At the rev-vdW-DF2 level, the reaction SiCH3* + H* → CH4* + Si* on Sc/Si-terminated ScSi(010) (axes c < a < b) (remark: this method missed its lab check; only an estimate, as no saddle converged) shows an activation barrier from the separately adsorbed reactants of 1.08 eV. According to HSE06 hybrid DFT, the Si(i) defect in alpha-NbO2 [I41/a] (remark: this charge state isn't settled) has a distance from the Si atom to its nearest neighbour, O (charge +4) of 1.68 Å. At the r2SCAN meta-GGA level, the Zr-Cl pair (Zr on Cu's site and Cl on Cu's site) in Cu [Fm-3m] (108-site supercell) (remark: not checked against measurements; only an order of magnitude, with no vibrational entropy) shows a log10 of the equilibrium pairing constant (the pairs' concentration over the product of the lone atoms', all per host atom, in dilute solution at 100 °C) of 5.8 and a log10 of the equilibrium pairing constant (the pairs' concentration over the product of the lone atoms', all per host atom, in dilute solution at 400 °C) of 3.7. At the r2SCAN meta-GGA level, the Hg(Ti) defect in rutile TiO2 [P42/mnm] (net spin moment: 0 μB for charge 0, 1 μB for charge -1, metastable defect configuration for charge -1) (remark: one charge is never the lowest (negative U); one charge would lose its carrier to a band; depends on the cell's size; such values missed their lab check) shows a relaxation energy (charge 0, from the geometry of charge -1) of 0.28 eV, a Huang Rhys factor (charge 0, from the geometry of charge -1) of 4.6, an effective phonon energy (charge 0, along the 0/-1 configuration coordinate) of 15 meV, a relaxation energy (charge -1, from the geometry of charge 0) of 0.29 eV, a Huang Rhys factor (charge -1, from the geometry of charge 0) of 4.8 and an effective phonon energy (charge -1, along the 0/-1 configuration coordinate) of 15 meV. At the CCSD(T)//ωB97X-D3(BJ) level, the gas-phase dissociative electron attachment e⁻ + Mo(MeCp)(CO) → Mo(CO) + MeCp⁻ (remark: not checked against measurements; some of this molecule's thresholds have a large triples correction; a ground state's spin is unsure) shows a thermochemical threshold energy at 0 K of 2.67 eV. According to transition-state theory with Eckart tunneling on ωB97M-V//ωB97X-D3(BJ), the gas-phase oxidative addition Rh(acac)(cod) + CH3CH2I → Rh(C2H5)(acac)(cod)I (acac: acetylacetonate, cod: 1,5-cyclooctadiene) (remark: this method missed its lab check on rates; may be far slower at low pressure; backside and radical paths weren't searched) has a log10 of the rate constant in cm³ molecule⁻¹ s⁻¹ (100 °C, high-pressure limit) of -35.3, a log10 of the rate constant in cm³ molecule⁻¹ s⁻¹ (200 °C, high-pressure limit) of -31.1, a log10 of the rate constant in cm³ molecule⁻¹ s⁻¹ (300 °C, high-pressure limit) of -28.4 and a log10 of the rate constant in cm³ molecule⁻¹ s⁻¹ (400 °C, high-pressure limit) of -26.4. According to TASK, C_O + H near the interface of amorphous HfO2 on amorphous InGa3Zn2O8 (1.9 Å into the a-InGa3Zn2O8 from interface 1) (remark: one site in one model; a metastable level in HSE06; the glass itself may hold the carrier; the passivant doesn't stay bonded at the defect; includes a wider rearrangement of the stack; a lower state of another sort isn't counted; its depth differs with its charge; the same calculation in HSE06 missed its lab check) has a transition level above valence band of amorphous InGa3Zn2O8 (+4/+3) of 1.82 eV. According to HSE06//r2SCAN+rVV10, the reaction H(surface) + HI(g) → I(surface) + H2(g) on 4H-SiC(000-1), with one H on each top C atom, after replacing 12.2 H per nm² by I (0.98 nm² cell) (remark: r2SCAN+rVV10 missed its lab check on metals; a rebuilt layer, which a real surface needn't reach; on the hexagonally stacked one of this polytype's two terraces) has a mean reaction energy (from zero up to this coverage) of 2.06 eV and a mean reaction energy (from 9.2 per nm² up to this coverage) of 2.09 eV.